{"formula": "two-layer HfSe2 in antiparallel alignment with one layer translated half the way from AbC AcB to AbC BaC stacking", "case": "under a normal load of 1 GPa, stacking sequence read from the bottom, uppercase = anion", "xc": "rev-vdW-DF2", "remark": "not checked against measurements; sensitive to the choice of valence shells", "energy (enthalpy) with respect to AbC AcB stacking [meV per unit cell]": 19.24, "interlayer distance between facing atomic planes [Å]": 3.062}
{"formula": "antiparallel bilayer of HfS2 with its upper layer shifted 5/12 of the cell's long diagonal from AbC CbA stacking", "case": "under a vertical pressure of 2 GPa, sites lettered from the bottom, anions in capitals, AbC AcB is at 1/3", "xc": "r2SCAN+rVV10", "remark": "not checked against measurements", "energy (enthalpy) with respect to AbC AcB stacking [meV per unit cell]": 12.76, "interlayer distance between facing atomic planes [Å]": 2.903, "change in electrostatic potential from the bottom vacuum to the top vacuum [mV]": 26.5}
{"formula": "bilayer SnS2 in the antiparallel AbC CbA configuration", "case": "under a normal load of 2 GPa, stacking sequence read from the bottom, uppercase = anion", "xc": "r2SCAN+rVV10", "remark": "not checked against measurements", "energy (enthalpy) with respect to AbC AcB stacking [meV per unit cell]": 172.70, "interlayer distance between facing atomic planes [Å]": 3.464}
{"formula": "two-layer ZrSe2 in antiparallel alignment with one layer translated half the way from AbC AcB to AbC BaC stacking", "case": "under a normal load of 8 GPa, stacking sequence read from the bottom, uppercase = anion", "xc": "HSE06-D3(BJ) on r2SCAN+rVV10 geometries", "remark": "not checked against measurements; sensitive to the layer spacing, which this method didn't relax", "energy (enthalpy) with respect to AbC AcB stacking [meV per unit cell]": 73.92}
{"formula": "an antiparallel bilayer of PtSe2 with its upper layer shifted 1/6 of the cell's long diagonal from AbC CbA stacking", "case": "under a vertical pressure of 4 GPa, sites lettered from the bottom, anions in capitals, AbC AcB is at 1/3", "xc": "r2SCAN+rVV10", "remark": "not checked against measurements", "energy (enthalpy) with respect to AbC AcB stacking [meV per unit cell]": 212.11, "interlayer distance between facing atomic planes [Å]": 3.016, "change in electrostatic potential from the bottom vacuum to the top vacuum [mV]": 26.9}
{"formula": "an antiparallel bilayer of SnSe2 with its upper layer shifted 1/6 of the cell's long diagonal from AbC CbA stacking", "case": "under a vertical pressure of 2 GPa, sites lettered from the bottom, anions in capitals, AbC AcB is at 1/3", "xc": "r2SCAN+rVV10", "remark": "not checked against measurements", "energy (enthalpy) with respect to AbC AcB stacking [meV per unit cell]": 126.75, "interlayer distance between facing atomic planes [Å]": 3.228, "change in electrostatic potential from the bottom vacuum to the top vacuum [mV]": 15.7}